First-principles data

formula	space group	system	functional	remark	result
H* on Si-terminated TaSi2(10-12) with N(CH3)2* preadsorbed at a coverage of 3.9 nm⁻²	-	surface cell area 1.53 nm²	optB88-vdW//rev-vdW-DF2	the same calculation in rev-vdW-DF2 missed its lab check on clean surfaces; the surface itself rearranges	formation energy (against H2(g)) -0.42 eV; change in adsorption energy from the clean surface (positive if weaker) -0.09 eV
diamond(100)-(2×1), with one H on each dimer atom	-	etch step (*C)2(*CH)CH + NF2(g) → (*C)2(*CH)C• + NHF2(g) (NF2• taking H), 1.01 nm² cell	HSE06-D3(BJ)//r²SCAN+rVV10	not checked against measurements; the product is barely a minimum	reaction energy (from the separated reactants to the adsorbed products, before desorption) 0.93 eV; desorption energy of the gaseous product 0.40 eV
Si cluster model SiH(SiH3)2-H undergoing Si-H oxidation by H2O2 in water	-	1 M etchant plus 6 more explicit water molecules, one-step oxidation channel, not the lowest channel identified	ωB97M-V/C-PCM//B3LYP-D4	this method missed its lab check	Gibbs energy barrier at 25 °C (largest rise from the reactants or any minimum reached first) 150.3 kJ/mol
cubic InP	F-43m, no. 216	defect pair of phosphorus on the indium site and carbon replacing phosphorus, charge -1, C3v symmetry, local vibrational mode: the 3rd highest of 6, 2-fold degenerate, in a phonon gap	HSE06 at r²SCAN's lattice	its lab check passed, but had no case like this	harmonic wavenumber (64-site cell, one k-point) 257 cm-1
B4C	Cm, no. 8	interstitial manganese	DD-RSH-CAM	a lower state may be missing; less sure for a partly filled d or f shell; a charge may not be stable; this method missed its lab check	transition level above valence band (-1/-2) 3.93 eV; transition level below conduction band (-1/-2) 0.09 eV
Nb	Im-3m	Au on Nb's site at the 1/2⟨111⟩ screw dislocation, Burgers vector 1/2⟨111⟩, line along ⟨111⟩, one defect per 8.5 Å of line	DFT (PBEsol)	-	distance from Au to its nearest atom (at the core) 2.81 Å; Löwdin charge of Au (at the core) 0.65 e; distance of its best site from the core's centre 8.9 Å; excess Voronoi volume of its best site in the clean core -0.6 %
wurtzite ZnO with Cd on 8.33% of the cation sites	-	(0001) film at +1% biaxial strain, one quasi-random Zn44Cd4O48 cell	DFT (PBEsol)	the same calculation in r2SCAN+rVV10 missed its lab check; the gap is narrow, which makes responses unsure	optical permittivity perpendicular to c 5.69; optical permittivity along c 5.63
gaseous CoCp(CO)(SMe2)	-	name: carbonyl(cyclopentadienyl)(dimethyl sulfide)cobalt	B2GP-PLYP-D3(BJ)//ωB97X-D3(BJ)	not checked against measurements; spin-contaminated	anion vertical detachment energy (the anion is in loosely held pieces) 1.34 eV
cyclo-C(CO)CHCHCHCH adsorbed on Ir(100)	-	-	rev-vdW-DF2	-	zero-point energy change on adsorption 0 eV; net Bader charge on the adsorbate -0.22 e; work function change on adsorption (one adsorbate per 1.19 nm²) -0.59 eV; highest harmonic wavenumber of the adsorbate 3111 cm-1
gaseous Mo(SiH3)F5	-	name: pentafluoro(silyl)molybdenum	G0W0@ωB97X-D3(BJ)//ωB97X-D3(BJ)	not checked against measurements	binding energy of occupied level 7 (counted from the highest, with levels of like energy grouped) 15.8 eV; binding energy of occupied level 8 (counted from the highest, with levels of like energy grouped) 16.2 eV; binding energy of occupied level 9 (counted from the highest, with levels of like energy grouped) 17.3 eV; binding energy of occupied level 10 (counted from the highest, with levels of like energy grouped) 18.0 eV; binding energy of occupied level 11 (counted from the highest, with levels of like energy grouped) 19.3 eV; binding energy of occupied level 12 (counted from the highest, with levels of like energy grouped) 36.3 eV
Ir(CH2CHCH)* on Si-terminated IrSi(011) (b < a < c) at a preadsorbed Si coverage of 15.3 nm⁻²	-	surface cell area 1.57 nm²	optB88-vdW//rev-vdW-DF2	the same calculation in rev-vdW-DF2 missed its lab check on clean surfaces; the surface itself rearranges; the layer is metastable; it binds differently on the clean surface	change in adsorption energy from the clean surface (positive if weaker) -1.86 eV
α-Al2O3	-	platinum replacing aluminum, charge -1, spin 1, about C3 symmetry, nucleus: Al with 6 O at 1.84 to 2.01 Å, 2.81 Å from the atom with the most spin, mean of 3 alike	DD-PBE0 on HSE06 geometries	-	quadrupole coupling eQVzz/h of ²⁷Al -1.89 MHz; net spin on the atom (in its Voronoi cell) -0.003 electrons
wurtzite AlN	P63mc, no. 186	defect pair of zirconium replacing aluminum and germanium replacing aluminum, charge -1, spin 1/2, about Cs symmetry, nucleus: Zr with 4 N at 2.01 to 2.28 Å and 1 Ge at 2.60 Å, part of the defect and with the most spin	DD-PBE0 on HSE06 geometries	hardly checked against measurements for such a metal; much of the isotropic part may be the PAW potential's error; the isotropic part is numerically unsure by about 3 MHz; the orbital term is left out, and may be large; the isotropic part lacks core polarization	isotropic ⁹¹Zr hyperfine coupling a 62.9 MHz
amorphous InGaZnO4 of low density (5.24 g/cm³)	-	O atom (neighbours Ga at 1.80 Å (which has 4 O), Zn at 1.92 Å (4 O), Zn at 1.92 Å (4 O)), defect-free, quenched sample 8, 1 eV broadening, energy scale calibrated to ZnO's measured peak	r²SCAN with half a core hole	such values missed their lab check; a learned potential made the glass	onset of the O K-edge absorption (where the cross-section reaches 0.25 Mb) 532.28 eV; centroid of the O K-edge absorption (over 528 to 548 eV) 539.27 eV; peak energy of the O K-edge absorption (1st of 3 peaks) 536.2 eV; peak energy of the O K-edge absorption (2nd of 3 peaks) 539.5 eV; peak energy of the O K-edge absorption (3rd of 3 peaks) 542.2 eV
reaction HCl + GeH(OH)(SiH3)2 → H2O + GeHCl(SiH3)2 in aqueous solution	-	1 mol dm⁻³ in pure water, undissociated forms, no explicit solvent	DLPNO-CCSD(T)/CBS//B3LYP-D4 plus ωB97M-V/SMD solvation	checked against only a few measurements	Gibbs energy of reaction at 25 °C -60.1 kJ/mol
(100)-oriented Si slab with a 2×1 reconstruction and every dimer atom singly terminated by F	-	one impact of a neutral 35 eV Ar atom, normal incidence, aimed 0.1 Å from the highest atom (F), path passing 0.11 Å from F 1.5 Å above the top and 0.60 Å from Si at the top, slab at 0 K, at peak force on the projectile	r²SCAN molecular dynamics	one trajectory, not a mean	force on the projectile 40.1 eV/Å; distance from the projectile to the nearest F atom 1.41 Å; depth of the projectile (below the host's highest atom, negative above it) -2.56 Å; kinetic energy of the projectile 10.48 eV